Calculated properties

thermal-mode ALD Mo on Mo(111) (precursor: MoOCl4, co-reactant: HCOOH), doses: 10 Pa for 2 s then 100 Pa for 10 s, with 5 s purges
functional: a mean-field microkinetic model on r²SCAN+rVV10//rev-vdW-DF2 (worse than guessing on published processes)
remark: this model missed its lab check; a real surface may go on oxidising; saturation is unsure, as dense layers rebuild the surface; no growth of Mo, with solid MoCl2 favoured; that may be false, as this functional puts deposition too far uphill
net Mo GPC at 100 °C: 0.00 atoms/nm²

MoBr4/SiH3Cl thermal ALD process for MoSi2 on Si-terminated hexagonal MoSi2(10-11), doses: 10 Pa for 2 s then 100 Pa for 10 s, with 5 s purges
functional: a mean-field microkinetic model on RPBE//rev-vdW-DF2 (worse than guessing on published processes)
remark: this model missed its lab check; growth from the precursor alone may be false; some by-products' volatility is assumed; saturation is unsure, as dense layers rebuild the surface; no growth of MoSi2; that may be false, as this functional puts deposition too far uphill
net Mo GPC at 100 °C: 0.00 atoms/nm²
net Si GPC at 100 °C: 0.00 atoms/nm²
net Mo GPC at 200 °C: 0.00 atoms/nm²
net Si GPC at 200 °C: 0.00 atoms/nm²
net Mo GPC at 300 °C: -0.013 atoms/nm²
net Si GPC at 300 °C: -0.026 atoms/nm²